Computed values

Within r²SCAN, W at the Σ7 (0001) twist grain boundary in hcp Ru (substituting on the most open Ru site, one solute atom per 1.33 nm²) (remark: this method missed its lab check) is found to have a solute binding energy relative to a substitutional site in bulk Ru, negative if bound of -0.08 eV.